DFT results

Cu2 Na1 O4 V1 (No. 15) by HSE06 => calculated E_g (direct) 2.47 eV
Ge7 Ni1 O32 V8 (No. 42) by r2SCAN+U => total magnetic moment per atom 0.00 μB/atom